| formula | symmetry | system | functional | remark | result |
|---|---|---|---|---|---|
| zincite (ZnO) | - | vacancy–Sn complex (v_Zn–Sn_Zn), charge 0, atom: O with 1 Sn at 1.93 Å and 2 Zn at 1.95 Å, 1.9 Å from the defect | r2SCAN | - | ground-state Bader charge of O -1.23 e; O Bader charge variation ΔQ with respect to the perfect lattice 0.04 e |
| Al₂O₃(0001) (α phase, clean surface) | - | surface O atom (bonded to 3 Al, and to Zr of the adsorbate; 0.1 Å below the adsorbate-free surface's top heavy atom; O-Al 1.82 to 2.02 Å, O-adsorbate Zr 2.14 Å; one of 2 alike) beside intact adsorbed ZrCl4, θ = 0.73 nm⁻² | r²SCAN on r²SCAN+rVV10 geometries | - | Bader charge on O in the ground state -1.57 e; Bader charge of O with the core hole (hole charge included) -0.94 e |
| InGaZnO₄ | P2/m, monoclinic | vacancy–Mg complex (v_Zn–Mg_Zn), Ga and Zn ordered in rows, charge -2, atom: O with 2 Ga at 1.83 Å and 1 Mg at 2.08 Å, 2.1 Å from the defect | r2SCAN | - | ground-state Bader charge of O -1.33 e; O Bader charge variation ΔQ with respect to the perfect lattice -0.03 e |
| monoclinic HfO₂ | - | F–S complex (Fᵢ–S_O), defect charge -1, O site with CN = 3, host d(O–Hf) = 2.04–2.14 Å | r2SCAN | - | net Bader charge of one oxygen atom located 3.8 Å from the center of the defect, for the higher-valued of 2 kinds of site there -1.29 e |
| α-cristobalite SiO2(101) with 2.4 OSiMe3 and 2.4 OH per nm² | - | O atom (bonded to O and Si of the surface; accepting an H bond from O) of adsorbed atomic O, coverage 0.61 per nm² | r²SCAN on r²SCAN+rVV10 geometries | one of several forms of this termination; at best metastable, as a reacted form is lower; a bond of the surface opens; less sure, as electrons probably drifted into a level that the hole pulls down | Bader charge of O with the core hole (hole charge included) -0.47 e; Bader electrons gained by the adsorbate upon core-hole creation (overestimates the charge transfer) 0.65 |
| hydroxylated monoclinic ZrO2(-111), with 4.5 bridging OH per nm² | - | O atom (in C9H17N2O3Zr; bonded to 2 O) of the adsorbed product of the step O-Zr(C5H5)(NMe2)2* + O3 → O-Zr(NMe2)2(C5H5O3)* (earlier: ZrCp(NMe2)3 binds at O-H and loses NMe2 as HNMe2), coverage 0.75 per nm² | r²SCAN on r²SCAN+rVV10 geometries | the product may have lower forms | Bader charge on O in the ground state -0.05 e |
| clean Cu(111) surface | - | O atom (in O2; bonded to O, and to 2 Cu of the surface) of reacted O3 (split into O2 (on Cu) and O (on Cu)), θ = 1.14 nm⁻² | r²SCAN on r²SCAN+rVV10 geometries | other products may be lower | Bader charge on O in the ground state -0.53 e; Bader charge of O with the core hole (hole charge included) -0.39 e; Bader electrons gained by the adsorbate upon core-hole creation (overestimates the charge transfer) 0.77 |
| (OH + H)/Si(100)-(2×1) (one pair per dimer, all OH on one side of the row) | - | O atom (bonded to C and Hf; accepting an H bond from O; one of 4 alike) of intact adsorbed Hf(OMe)4, θ = 0.85 nm⁻² | r²SCAN on r²SCAN+rVV10 geometries | - | Bader charge on O in the ground state -1.23 e; Bader charge of O with the core hole (hole charge included) -0.71 e; Bader electrons gained by the adsorbate upon core-hole creation (overestimates the charge transfer) 0.10; max–min spread in initial-state O 1s chemical shifts among like atoms 0.37 eV |
| β-Si₃N₄(0001) (6.0 NH₂/nm², 6.0 NH/nm²) | - | O atom (bonded to C and Ti; accepting an H bond from N; one of 4 alike) of intact adsorbed Ti(OiPr)4, θ = 0.67 nm⁻² | r²SCAN on r²SCAN+rVV10 geometries | - | Bader charge on O in the ground state -1.18 e; Bader charge of O with the core hole (hole charge included) -0.71 e; Bader electrons gained by the adsorbate upon core-hole creation (overestimates the charge transfer) 0.09; max–min spread in initial-state O 1s chemical shifts among like atoms 0.09 eV |
| HfZrO₄ | Pc, monoclinic | Si on the Hf site, polar orthorhombic phase, alternating Hf/Zr (001) layers, charge state 0 | r2SCAN | - | Bader effective charge of an individual O atom at a distance of 3.4 Å from the defect center -1.32 e; Bader effective charge of an individual Hf atom at a distance of 3.4 Å from the defect center 2.63 e; mean QTAIM charge q(Zr) of 2 atoms 3.5 Å from the centre of the defect 2.67 e; mean QTAIM charge q(Zr) of 2 atoms 3.9 Å from the centre of the defect 2.68 e |
| zinc-blende SiGe | - | O–vacancy complex (Oᵢ–v_Ge), an ordered alloy, charge 0, atom: O with 2 Si at 1.69 Å, part of the defect | r2SCAN | - | ground-state Bader charge of O -1.67 e |
| c-In₂O₃ | - | O–Si complex (Oᵢ–Si_In), charge +1, on the In site with 6 O at 2.13 to 2.23 Å, atom: O with 1 O at 1.48 Å and 1 Si at 1.73 Å, part of the defect | r2SCAN | - | ground-state Bader charge of O -0.83 e; O Bader charge variation ΔQ with respect to the perfect lattice 0.46 e |
| gaseous acetic acid (AcOH) | - | O atom (bonded to H and C), one molecule in free space | r²SCAN on r²SCAN+rVV10 geometries | - | Bader charge on O in the ground state -1.20 e; Bader charge of O with the core hole (hole charge included) -0.71 e |
| Pt | Fm3̄m, cubic | interstitial O (Oᵢ) diffusion, rate-limiting transition state for 3D diffusion, O adjacent to 4 Pt | r2SCAN | run without spin, though r2SCAN would give the crystal moments | O Bader charge -0.78 e; O Bader volume 7.3 Å3 |
| Ru(0001), with a quarter layer of O in hcp hollows (2×2) | - | surface O atom (bonded to Ru, and to Ti of the adsorbate; 0.8 Å above the adsorbate-free surface's top heavy atom) beside intact adsorbed TiCl4, coverage 0.99 per nm² | r²SCAN on r²SCAN+rVV10 geometries | partly dissociated, with a bond stretched by over 18%; at best metastable, as a reacted form is lower; a bond of the surface opens | Bader charge on O in the ground state -0.92 e; Bader charge of O with the core hole (hole charge included) -0.65 e |
| Mo(110), with half a layer of O in threefold hollows (2×1) | - | O atom (in C5O5W; bonded to C; O-C 1.13 Å) of reacted W(CO)6 (split into C5O5W (on Mo and O) and CO (on Mo)), coverage 0.89 per nm² | r²SCAN on r²SCAN+rVV10 geometries | other products may be lower | Bader charge on O in the ground state -1.11 e; Bader charge of O with the core hole (hole charge included) -0.72 e; Bader electrons gained by the adsorbate upon core-hole creation (overestimates the charge transfer) 0.85 |
| anatase TiO₂ | - | H–vacancy complex (Hᵢ–v_Ti), charge -3, atom: O with 1 H at 0.99 Å and 2 Ti at 1.97 Å, 1.0 Å from the defect | r2SCAN | - | ground-state Bader charge of O -1.27 e; O Bader charge variation ΔQ with respect to the perfect lattice -0.11 e |
| bare (100)-oriented germanium surface with asymmetric dimers in a primitive (2×2) pattern | - | O atom (bonded to Mo, and to Ge of the surface) of intact adsorbed MoO2Cl2, θ = 0.78 nm⁻² | r²SCAN on r²SCAN+rVV10 geometries | less sure, as electrons probably drifted into a level that the hole pulls down | Bader charge of O with the core hole (hole charge included) -0.69 e; Bader electrons gained by the adsorbate upon core-hole creation (overestimates the charge transfer) 0.52 |
| bare Ir(111) | - | O atom (bonded to H and C, and to Ir of the surface) of intact adsorbed EtOH, coverage 0.98 per nm² | r²SCAN on r²SCAN+rVV10 geometries | - | Bader charge on O in the ground state -1.14 e; Bader charge of O with the core hole (hole charge included) -0.86 e; Bader electrons gained by the adsorbate upon core-hole creation (overestimates the charge transfer) 0.41 |
| NiAl | Pm3̄m, cubic | O interstitial, another low-energy site, O coordinated by 3 Al and 2 Ni, 1.47 Å from the closest ideal Ni lattice site | r2SCAN | - | O Bader charge -1.63 e; O Bader volume 9.9 Å3 |
| bare NiSi(010), in the setting Pnma, whose b is the shortest axis | - | O atom (bonded to 2 O) of intact adsorbed O3, coverage 0.89 per nm² | r²SCAN on r²SCAN+rVV10 geometries | the thin slab distorts; the surface is metastable, as it has a lower form; at best metastable, as a reacted form is lower | Bader charge on O in the ground state -0.07 e; Bader charge of O with the core hole (hole charge included) -0.08 e; Bader electrons gained by the adsorbate upon core-hole creation (overestimates the charge transfer) 0.90 |